Calculated properties

wurtzite GaN (P63mc), Mn on Ga's site next to a vacancy of N, charge 0, spin 5/2, about Cs symmetry, nucleus: Ga with 4 N at 1.92 to 1.97 Å, 3.25 Å from the atom with the most spin, mean of 2 alike | HSE06 (remark: the isotropic part lacks core polarization) | Fermi contact term for ⁶⁹Ga: 7.88 MHz | dipolar hyperfine coupling T(⁶⁹Ga) (A∥ = A_iso + 2T): 0.67 MHz